{"compound": "Br_Si defect 4.5 Å beneath the Mo/Si-terminated tetragonal MoSi2(110) surface", "method": "rev-vdW-DF2", "height of Br relative to the top atomic plane of the clean surface [Å]": -4.50, "off-site relaxation distance of bromine [Å]": 0.05, "nearest Br–Mo separation [Å]": 2.59, "nearest Br–Si separation [Å]": 2.74, "net Bader charge of Br [e]": -0.50, "maximum host-atom displacement [Å]": 0.18}
{"compound": "Br in place of one Ni atom 2.1 Å below the Al/Ni-terminated NiAl(110) surface", "method": "rev-vdW-DF2", "remark": "metastable, as a structure with a displaced host atom lies over 1 eV lower", "height of Br relative to the top atomic plane of the clean surface [Å]": -1.60, "off-site relaxation distance of bromine [Å]": 0.54, "nearest Br–Ni separation [Å]": 2.57, "nearest Br–Al separation [Å]": 2.64, "net Bader charge of Br [e]": -0.99, "maximum host-atom displacement [Å]": 0.62}